Computed values

sodium indium vanadium fluoride (NaIn2VF6) (R-3m, #166) was studied in r2SCAN+U, where its Curie Weiss temperature equals -0.83 K.

Within r2SCAN+U+rVV10, Rb3SrCr2Cl9 (P-3m1) is found to have a net magnetic moment of 0.53 μB/atom.

Within DFT-r2SCAN, intermetallic Sc4RhIr2Ga (R-3m, #166) is found to have a unscreened plasma energy of free electrons of 4.28 eV, a least unscreened plasma energy over polarisations of 3.98 eV, a lowest plasmon of 13.60 eV, a plasmonic quality −ε1/ε2 at 633 nm of 0.41, a sunlight absorbed by an opaque piece of 41 % and a daylight through a 10 nm film of 44 %.

Within r2SCAN+rVV10, Rb3NdY2S6 (C2/m) is found to have an electron mass (along b) of 0.51 m_e, an electron mass (along a) of 0.52 m_e and an electron mass (normal to the ab plane) of 0.70 m_e.